Formula	Theory	Remark	Result	measured
cubic InSb(110)/tetragonal CdZnTe<sub>2</sub>(100) [zincblende (110)]	r²SCAN+rVV10	not checked against measurements	valence band offset ΔE<sub>v</sub> (positive if lower in CdZnTe<sub>2</sub>) 0.63 eV; conduction band offset ΔE<sub>c</sub> (positive if lower in CdZnTe<sub>2</sub>) -0.60 eV	-
cubic AlSb(100)/cubic GaSb(100), coincidence cell 2	HSE06 hybrid DFT	-	valence band offset ΔE<sub>v</sub> (positive if lower in GaSb) -0.45 eV	the interface of GaSb with AlSb: valence band offset = 0.4 eV (GaSb's edge is the higher, 300 K)
cubic CdSe(100)/cubic ZnTe(100), coincidence cell 2	HSE06 hybrid DFT	-	valence band offset ΔE<sub>v</sub> (positive if lower in ZnTe) -0.91 eV	the interface of ZnTe with CdSe: valence band offset = 0.7 eV (ZnTe's edge is the higher, derived from conduction offset and gaps)
tetragonal AgInS<sub>2</sub>(103)/tetragonal AgGaSe<sub>2</sub>(103), coincidence cell 4	HSE06 hybrid DFT	not checked against measurements	valence band offset ΔE<sub>v</sub> (positive if lower in AgGaSe<sub>2</sub>) -0.32 eV; conduction band offset ΔE<sub>c</sub> (positive if lower in AgGaSe<sub>2</sub>) -0.26 eV	-
monoclinic As<sub>2</sub>Te<sub>3</sub>(201)/tetragonal NaMgAs(001)	r²SCAN+rVV10 with HSE06 band edges	-	valence band offset ΔE<sub>v</sub> (positive if lower in NaMgAs) -0.49 eV; conduction band offset ΔE<sub>c</sub> (positive if lower in NaMgAs) -1.58 eV	-
cubic CsPbBr<sub>3</sub>(100)/tetragonal Cs<sub>2</sub>HgO<sub>2</sub>(001)	r²SCAN+rVV10 with HSE06 band edges	-	valence band offset ΔE<sub>v</sub> (positive if lower in Cs<sub>2</sub>HgO<sub>2</sub>) 1.63 eV	-
Fdd2 PtF4(110) on I41/a SrWO4(101)	r²SCAN+rVV10 with HSE06 band edges	-	valence band offset ΔE<sub>v</sub> (positive if lower in SrWO<sub>4</sub>) -0.91 eV; conduction band offset ΔE<sub>c</sub> (positive if lower in SrWO<sub>4</sub>) -3.56 eV	-
P-4m2 AlInAs2(100) [zincblende (110)] on I-42d CdSnAs2(110)	HSE06 hybrid DFT	not checked against measurements	valence band offset ΔE<sub>v</sub> (positive if lower in CdSnAs<sub>2</sub>) -0.29 eV; conduction band offset ΔE<sub>c</sub> (positive if lower in CdSnAs<sub>2</sub>) 0.94 eV	-
monoclinic Li<sub>3</sub>TaO<sub>4</sub>(001)/tetragonal SmSF(001)	r²SCAN+rVV10 with HSE06 band edges	4f levels left out	valence band offset ΔE<sub>v</sub> (positive if lower in SmSF) -1.65 eV; conduction band offset ΔE<sub>c</sub> (positive if lower in SmSF) 2.47 eV	-
I-42d ZnGeP2(110) on P212121 GeF2(100)	r²SCAN+rVV10 with HSE06 band edges	-	valence band offset ΔE<sub>v</sub> (positive if lower in GeF<sub>2</sub>) 1.72 eV; conduction band offset ΔE<sub>c</sub> (positive if lower in GeF<sub>2</sub>) -1.55 eV	-
P-4m2 AlInAs2(100) [zincblende (110)] on P-4m2 AlGaAs2(100) [zincblende (110)]	r²SCAN+rVV10 with dielectric-dependent hybrid r²SCAN band edges	not checked against measurements	valence band offset ΔE<sub>v</sub> (positive if lower in AlGaAs<sub>2</sub>) 0.15 eV; conduction band offset ΔE<sub>c</sub> (positive if lower in AlGaAs<sub>2</sub>) -0.12 eV	-
cubic CaSe(100)/cubic PbSe(100)	r²SCAN+rVV10 with HSE06 band edges	-	valence band offset ΔE<sub>v</sub> (positive if lower in PbSe) -1.11 eV	-
hexagonal MoSe<sub>2</sub>(0001)/tetragonal Sm<sub>2</sub>O<sub>2</sub>Te(101)	r²SCAN+rVV10 with HSE06 band edges	4f levels left out	valence band offset ΔE<sub>v</sub> (positive if lower in Sm<sub>2</sub>O<sub>2</sub>Te) -0.96 eV; conduction band offset ΔE<sub>c</sub> (positive if lower in Sm<sub>2</sub>O<sub>2</sub>Te) -1.59 eV	-
tetragonal Sr<sub>2</sub>ZnN<sub>2</sub>(001)/cubic MgS(100)	r²SCAN+rVV10 with HSE06 band edges	-	valence band offset ΔE<sub>v</sub> (positive if lower in MgS) 1.17 eV; conduction band offset ΔE<sub>c</sub> (positive if lower in MgS) -1.04 eV	-
monoclinic MgWO<sub>4</sub>(010)/tetragonal TeO<sub>2</sub>(101)	r²SCAN+rVV10 with HSE06 band edges	-	valence band offset ΔE<sub>v</sub> (positive if lower in TeO<sub>2</sub>) -0.28 eV; conduction band offset ΔE<sub>c</sub> (positive if lower in TeO<sub>2</sub>) 0.40 eV	-
tetragonal InGaAs<sub>2</sub>(100) [zincblende (110)]/tetragonal AlInP<sub>2</sub>(100) [zincblende (110)], coincidence cell 2	r²SCAN+rVV10 with dielectric-dependent hybrid r²SCAN band edges	not checked against measurements	valence band offset ΔE<sub>v</sub> (positive if lower in AlInP<sub>2</sub>) 0.87 eV; conduction band offset ΔE<sub>c</sub> (positive if lower in AlInP<sub>2</sub>) -0.91 eV	-
monoclinic GeS<sub>2</sub>(001)/trigonal CaMg<sub>2</sub>As<sub>2</sub>(10-11)	r²SCAN+rVV10 with HSE06 band edges	-	valence band offset ΔE<sub>v</sub> (positive if lower in CaMg<sub>2</sub>As<sub>2</sub>) -2.99 eV; conduction band offset ΔE<sub>c</sub> (positive if lower in CaMg<sub>2</sub>As<sub>2</sub>) -1.37 eV	-
cubic AlAs(110)/cubic La<sub>2</sub>O<sub>3</sub>(110)	r²SCAN+rVV10 with HSE06 band edges	-	valence band offset ΔE<sub>v</sub> (positive if lower in La<sub>2</sub>O<sub>3</sub>) 2.67 eV; conduction band offset ΔE<sub>c</sub> (positive if lower in La<sub>2</sub>O<sub>3</sub>) -0.26 eV	-
tetragonal Cu<sub>2</sub>ZnSiTe<sub>4</sub>(001)/SnSe(010) (Cmcm)	r²SCAN+rVV10 with HSE06 band edges	-	valence band offset ΔE<sub>v</sub> (positive if lower in SnSe) 0.00 eV; conduction band offset ΔE<sub>c</sub> (positive if lower in SnSe) 0.39 eV	-
tetragonal Si<sub>3</sub>Ge(112) [diamond structure (110)]/rhombohedral RbLaSe<sub>2</sub>(10-14)	r²SCAN+rVV10 with HSE06 band edges	-	valence band offset ΔE<sub>v</sub> (positive if lower in RbLaSe<sub>2</sub>) 1.57 eV; conduction band offset ΔE<sub>c</sub> (positive if lower in RbLaSe<sub>2</sub>) -0.48 eV	-
I-42d CuGaSe2(110) on P-4m2 Ga2AsP(100) [zincblende (110)]	r²SCAN+rVV10	not checked against measurements	valence band offset ΔE<sub>v</sub> (positive if lower in Ga<sub>2</sub>AsP) 0.20 eV; conduction band offset ΔE<sub>c</sub> (positive if lower in Ga<sub>2</sub>AsP) -0.61 eV	-
rhombohedral ZrCl<sub>2</sub>(0001)/cubic YN(100)	r²SCAN+rVV10 with HSE06 band edges	-	valence band offset ΔE<sub>v</sub> (positive if lower in YN) -0.42 eV; conduction band offset ΔE<sub>c</sub> (positive if lower in YN) -0.12 eV	-
tetragonal PrSF(001)/cubic ZnS(110)	r²SCAN+rVV10 with HSE06 band edges	4f levels left out	valence band offset ΔE<sub>v</sub> (positive if lower in ZnS) -0.53 eV; conduction band offset ΔE<sub>c</sub> (positive if lower in ZnS) -1.86 eV	-
cubic Lu<sub>2</sub>O<sub>3</sub>(110)/cubic Cu<sub>3</sub>TaSe<sub>4</sub>(110)	r²SCAN+rVV10 with HSE06 band edges	-	valence band offset ΔE<sub>v</sub> (positive if lower in Cu<sub>3</sub>TaSe<sub>4</sub>) -1.76 eV; conduction band offset ΔE<sub>c</sub> (positive if lower in Cu<sub>3</sub>TaSe<sub>4</sub>) 1.57 eV	-
P-4m2 AlInAs2(100) [zincblende (110)] on F-43m InAs(110)	r²SCAN+rVV10	not checked against measurements	valence band offset ΔE<sub>v</sub> (positive if lower in InAs) -0.20 eV; conduction band offset ΔE<sub>c</sub> (positive if lower in InAs) 0.90 eV	-
orthorhombic GaO<sub>2</sub>H(100)/cubic YPtSb(100)	r²SCAN+rVV10 with HSE06 band edges	-	valence band offset ΔE<sub>v</sub> (positive if lower in YPtSb) -4.87 eV; conduction band offset ΔE<sub>c</sub> (positive if lower in YPtSb) 0.01 eV	-
Pnma Bi2S3(100) on P-4m2 HgCdTe2(100) [zincblende (110)]	r²SCAN+rVV10 with HSE06 band edges	-	valence band offset ΔE<sub>v</sub> (positive if lower in HgCdTe<sub>2</sub>) -1.08 eV	-
I-42d AgInS2(110) on P-4m2 AlInP2(100) [zincblende (110)], fit 3	r²SCAN+rVV10 with dielectric-dependent hybrid r²SCAN band edges	this method missed its lab check	valence band offset ΔE<sub>v</sub> (positive if lower in AlInP<sub>2</sub>) -0.37 eV; conduction band offset ΔE<sub>c</sub> (positive if lower in AlInP<sub>2</sub>) -0.98 eV	-
hexagonal BeO(10-10)/monoclinic MnPS<sub>3</sub>(001)	r²SCAN+rVV10 with HSE06 band edges	-	valence band offset ΔE<sub>v</sub> (positive if lower in MnPS<sub>3</sub>) -1.73 eV; conduction band offset ΔE<sub>c</sub> (positive if lower in MnPS<sub>3</sub>) 4.87 eV	-
P63/mmc WS2(0001) on R-3m YOF(0001)	r²SCAN+rVV10 with HSE06 band edges	-	valence band offset ΔE<sub>v</sub> (positive if lower in YOF) 1.90 eV; conduction band offset ΔE<sub>c</sub> (positive if lower in YOF) -3.25 eV	-
rhombohedral Ba<sub>3</sub>W<sub>2</sub>O<sub>9</sub>(11-20)/TiO<sub>2</sub>(100) (P4<sub>2</sub>/mnm)	r²SCAN+rVV10 with HSE06 band edges	-	valence band offset ΔE<sub>v</sub> (positive if lower in TiO<sub>2</sub>) 0.63 eV; conduction band offset ΔE<sub>c</sub> (positive if lower in TiO<sub>2</sub>) 2.18 eV	-
tetragonal MgAs<sub>4</sub>(103)/cubic Cu<sub>3</sub>VS<sub>4</sub>(110)	r²SCAN+rVV10 with HSE06 band edges	-	valence band offset ΔE<sub>v</sub> (positive if lower in Cu<sub>3</sub>VS<sub>4</sub>) 0.27 eV; conduction band offset ΔE<sub>c</sub> (positive if lower in Cu<sub>3</sub>VS<sub>4</sub>) -0.33 eV	-